First-principles data

When Sn at the Sb position (Sn_Sb) in As2In3Sb (I-4m2) (substituted fraction x = 1/5) is calculated with PBE0, the highest spin moment of any atom is 0.125 Bohr magnetons.